When the (Hf_Al–C_Al) defect complex in α-Al2O3 (No. 167) is calculated with DFT (r2SCAN) (remark: C_Al–Hf_Al(-2) has rearranged away from the named sites), the metastable ε(-/2-) − E_v is 5.14 eV.
We ran hybrid DFT (HSE06) on N on O's site next to Ta on Hf's site in monoclinic HfO2 (P21/c) and found that its metastable ε(4+/3+) − E_v is 0.83 eV, its metastable E_c − ε(4+/3+) is 4.86 eV, its metastable ε(3+/2+) − E_v is 1.51 eV, its metastable E_c − ε(3+/2+) is 4.18 eV, its metastable ε(2+/+) − E_v is 1.48 eV and its metastable E_c − ε(2+/+) is 4.20 eV.
When the (V_Si–Zr_Si) defect complex in α-quartz SiO2 (No. 154) is calculated with hybrid DFT (HSE06) (remark: Zr_Si–v_Si(-4) can rearrange into a lower defect; Zr_Si–v_Si(-4) has rearranged away from the named sites; Zr_Si–v_Si(-4) may not be converged; Zr_Si–v_Si can rearrange into a lower defect), the metastable ε(3-/4-) − E_v is 5.70 eV and the metastable E_c − ε(3-/4-) is 2.09 eV.
We ran hybrid DFT (HSE06) on Al on Zr's site next to La on Zr's site in HfZrO4 (Pc) (an ordered alloy) (remark: the host may rearrange around Al_Zr–La_Zr(0)) and found that its metastable acceptor ionization energy (0/-) is 1.88 eV and its metastable E_c − ε(0/-) is 3.70 eV.